Computed values

When Ca4Bi6O13 (space group Amm2, No. 38) is calculated with DFT-r2SCAN, the average volume per atom is 16.3 A^3/atom. When WTe4O5F20 (space group P-1) is calculated with r²SCAN+rVV10, the average volume per atom is 14.9 A^3/atom.